First-principles data

1. diyttrium triselenide (space group Fddd, no. 70): r²SCAN+rVV10 and r²SCAN polaron-renormalised hole mass 1.2 m0
2. rutile HfO2 (space group P42/mnm), Nb on Hf's site, in the growth that favours it most: r²SCAN with HSE06 band edges formation energy for EF in the middle of the band gap -0.50 eV
3. Sc5Ir2Ga5 (space group Immm, no. 71), Ir-193 Moessbauer spectrometry: r2SCAN meta-GGA quadrupole splitting ΔEQ of Ir -2.79 mm/s, Ir-site Vzz -18.1 ×10²¹ V/m², (Vxx − Vyy)/Vzz at the Ir site 0.12
4. Y2NiP (space group P21/m): r2SCAN meta-GGA volume 20.4 Å³ per atom
5. ordered Cd0.2Zn0.8S (space group P3m1, no. 156), hole-type charge carriers: HSE06 with spin–orbit coupling peak τ-scaled power factor σS²/τ at 900 K under the constraint abs(S) ≥ 100 μV K⁻¹ 15 ×10¹⁰ W/(m K² s)
6. orthorhombic Ca3AsN, native calcium interstitial (Ca_i), under the most favorable growth conditions for the defect: r²SCAN with HSE06 band edges (remark: further charges may be stable) E_form at the VBM (q = +2) 0.54 eV
7. Be2Si2As3P (space group C2, no. 5): r2SCAN meta-GGA polaron-renormalised hole mass 0.39 m0
8. Sc2Pt2Zn (space group Immm, no. 71): r2SCAN meta-GGA Pt-site Vzz 34.4 ×10²¹ V/m², (Vxx − Vyy)/Vzz at the Pt site 0.50
9. KPdF6 (space group R-3m, no. 166): HSE06 hybrid DFT calculated band-gap energy 0.99 eV
10. Li2PbGeS4 (space group I-42m, no. 121): r2SCAN meta-GGA polaron-renormalised hole mass 1.7 m0
11. palladium(II) hexafluoropalladate(IV) (space group P321, no. 150): r2SCAN meta-GGA Weiss temperature -20 K, quadratic spin-wave dispersion coefficient 1260 meV Å², exchange stiffness constant 2.9 pJ/m [experiment: PdF3 (LiSbF6 type, R-3): Curie-Weiss temperature 13 K]
12. Y3Co2Pt (space group P4/mmm, no. 123): r2SCAN meta-GGA Pt-site Vzz -13.6 ×10²¹ V/m², (Vxx − Vyy)/Vzz at the Pt site 0.00
13. Mg2Co3Sn (space group R-3m): r²SCAN with spin–orbit coupling MCA constant -0.066 MJ/m³, E_MCA -0.013 meV per magnetic atom
14. WCrCoIr (space group Pmmm): r2SCAN meta-GGA modulus of the iridium nuclear quadrupole coupling e²Qq/h 109 MHz, highest NQR transition frequency for Ir 59.6 MHz
15. Ag6AuIn (space group P4/mmm, no. 123): r2SCAN meta-GGA Au-site Vzz 1.67 ×10²¹ V/m², (Vxx − Vyy)/Vzz at the Au site 0.00, modulus of the gold nuclear quadrupole coupling e²Qq/h 22.0 MHz, highest NQR transition frequency for Au 11.0 MHz
16. ScNi2(110) [Fd-3m]/beryllium fluoride (10-10) [P3121] junction: r²SCAN+rVV10 shortest distance across the interface 2.04 Å, interface dipole Δ 0.04 eV